DFT results

[GGA-PBE] CdZnSnO4 (Pmma), +1.6% biaxial strain parallel to (001), zero out-of-plane strain: conduction-band effective mass = 0.13 m₀
[DFT-LDA] InGaSSe (R3m), -3% [11-20] uniaxial strain: conduction-band effective mass = 0.13 m₀